Simulation summary

crystal & space group & system & theory & result \\
\hline
ZnGaAlO$_4$ & Imma & - & r2SCAN+rVV10 & bulk modulus 209 GPa \\
Ge$_3$As$_2$Se$_6$ & R-3m & - & r2SCAN+rVV10 & formation energy -0.13 eV/atom \\
KAu$_4$Sn$_6$ & Fddd & - & PBEsol+DMFT at 600 K with a fixed double counting, paramagnetic & paramagnet's gap by DMFT 0.0 eV; mass enhancement by DMFT 1.00; electronic heat capacity coefficient γ by DMFT, per formula unit 9.0 mJ/(mol K²); largest instantaneous local moment along one axis by DMFT 0.49 μB; paramagnet's largest lasting local moment along one axis by DMFT 0.00 μB \\
C15 CaAl$_2$(110) surface & - & - & r2SCAN meta-GGA & work function 3.80 eV \\
MnCu5 & C2/m & - & r2SCAN meta-GGA & shear modulus 56 GPa; Young's modulus 150 GPa \\
Ba$_{10}$Gd$_2$Y$_3$Cu$_{15}$O$_{35}$ & P2/m & - & r2SCAN meta-GGA & net magnetic moment 0.00 μB/atom \\
monoclinic MnNbOF5·4H2O & P21, #4 & - & r2SCAN+U+rVV10 & bulk modulus 20 GPa \\
NiAs$_2$(100) surface & C2/c & spin-restricted & r2SCAN meta-GGA & work function 4.61 eV \\
AgSn$_2$Te$_3$(01-12) surface & P-3m1 & - & r2SCAN meta-GGA & work function 4.73 eV \\
Hf3ZrO8 & P1 & - & G0W0 from r2SCAN, before the exciton & calculated band gap by G0W0, before the exciton 6.23 eV \\
NaVO2 & R-3m & - & PBEsol+DMFT at 600 K, paramagnetic & instantaneous local moment by DMFT 2.133 μB; lasting local moment by DMFT 1.91 μB; paramagnet's gap by DMFT 0.8 eV \\
Fe$_3$NiP$_2$ & P-62m & - & r2SCAN meta-GGA & density 7.24 g/cm³; energy above competing phases 5 meV/atom; cohesive energy 4.61 eV/atom; states at Fermi level 0.43 per eV per atom \\